DFT results

compound & symmetry & method & result \\
\hline
Cd4ZnO5 & I4/mmm & MACE-MPA-0 (machine-learned potential) & single-crystal elastic constant C44 45.16 GPa; Poisson's ratio (Voigt–Reuss–Hill average) 0.342; longitudinal sound velocity v$_l$ (polycrystalline) 4.937 km s⁻¹; transverse sound velocity v$_t$ of the polycrystalline aggregate 2.419 km s⁻¹; elastic Debye temperature θ$_D$ 344.0 K \\
rhombohedral Fe-Co-Pt compound Fe$_2$Co$_3$Pt$_3$ & R$\bar{3}$m, rhombohedral & EAM (force field) & single-crystal elastic constant C44 63.11 GPa \\